Computed values

Sc2Ir5GeB2 (space group P4/mbm) by DFT (PBE) → net magnetic moment μ 0.00 Bohr magnetons per atom
KAlICl3 (space group Pnma, No. 62) by r2SCAN meta-GGA → E_f -1.80 eV/atom
NiMnF6 (space group Pn-3, No. 201) by r2SCAN+U → largest atom-resolved magnetic moment 2.57 μ_B, μ_0M_s 0.60 T, E(lowest non-FM order) − E(FM) 11 meV per magnetic atom [measured: NiMnF6 (LiSbF6 type, R-3): saturation moment per atom = 0.569 μB (4.2 K, magnetization vs 1/H)]
Cs4SbCl (space group P4/mmm, No. 123) by r2SCAN+rVV10 → net magnetic moment μ 0.00 Bohr magnetons per atom
Co8H (space group P-3m1, No. 164), double counting: fixed, kelvin: 1200 by PBEsol+DMFT at 1200 K with a fixed double counting, paramagnetic → Eg (DMFT, paramagnetic) 0.0 eV, mass enhancement m*/m from DFT+DMFT 1.9, DMFT Sommerfeld coefficient Cel/T per formula unit 114.7 mJ/(mol K²), largest screened local moment along one axis from paramagnetic DMFT 0.9 μ_B, largest DMFT instantaneous on-site magnetic moment (z component) 1.63 μ_B
CaMnO2 (space group P21/m) by r2SCAN+U → E_f -2.61 eV/atom
MgMnO3 (space group R3c, No. 161) by r2SCAN meta-GGA → ρ_calc 4.49 g/cm³, ΔE vs. competing phases 59 meV atom⁻¹, cohesive energy (E_coh) 5.09 eV/atom
SrLaAlO4 (space group I4mm) by r2SCANh → cell volume per atom 12.6 Å³ per atom